First-principles data

- hexagonal cobalt molybdenum phosphide CoMoP2 (P6_3/mmc, hexagonal), (10-10) surface, 14.2 Å film: HSE12 density of states within about 0.2 eV of the Fermi energy 0.325 states/eV per atom
- monoclinic intermetallic Sr3Pd2Sn3 (C2/m, monoclinic), (010) surface, 4.7 Å film: DFT (r2SCAN) (remark: doubtful) density of states within about 0.2 eV of the Fermi energy 0.382 states/eV per atom
- hexagonal iridium zinc germanide IrZn2Ge (P6_3/mmc, hexagonal), (0001) surface, 16.4 Å film: v2-sregTM density of states within about 0.2 eV of the Fermi energy 0.197 states/eV per atom
- tetragonal intermetallic Sc3Pd2Zn (P4/mmm, tetragonal), (110) surface, 7.0 Å film: hybrid DFT (HSE06) (remark: doubtful) density of states within about 0.2 eV of the Fermi energy 0.520 states/eV per atom